Computed values

With optB88-vdW on rev-vdW-DF2 geometries, we obtain for an ordered monolayer of the aminosilane C15H35NSi (O-H* + R-SiMe2(NMe2) → O-SiMe2R* + HNMe2, R = undecyl) on silanol-terminated alpha-quartz SiO2(0001) (9.7 OH nm⁻², all geminal) (1.95 molecules/nm², 2 per cell) (remark: not checked against measurements) a ΔE_rxn per molecule (vs uncoated surface + gas, negative if favourable) of -1.69 eV. Calculations on HfO2 in the tetragonal P42/nmc structure with Al replacing 12.5% of the cations, charge-balanced by vacancies on 3.12% of the O sites (in-plane cell vectors of the polar phase's (111) plane scaled by 0% biaxial strain, own orientation of lowest energy, one special quasi-random Hf28Al4O62 cell) with HSE06 on r²SCAN+rVV10 geometries (remark: not checked against measurements; the tetragonal cell is distorted, and is tetragonal only on average) yield a calculated band gap Eg (counting any defect levels) of 5.91 eV. With hybrid DFT (HSE06), we obtain for a Si atom (bonded to 4 O at 1.60 to 1.62 Å; 5.8 Å into the amorphous SiO2 from the interface) in a stack of (001)-oriented monoclinic ZrO2 on amorphous SiO2 (remark: one small model of the interface) a q_IAO(Si) in the ground state of 1.85 e. With harmonic transition-state theory on rev-vdW-DF2, we obtain for the surface reaction CH2C(CH)O_ads → CH2C(C)O_ads + H_ads on single-crystal Pt(111) (remark: this method missed its lab check on barriers) a decadic logarithm of the forward rate coefficient in s⁻¹ at 200 °C of 9.2, a decadic logarithm of the forward rate coefficient in s⁻¹ at 300 °C of 9.9, a decadic logarithm of the forward rate coefficient in s⁻¹ at 400 °C of 10.4 and a log10 of the reverse reaction rate per site in s⁻¹ at unit coverages and 300 °C of 8.1.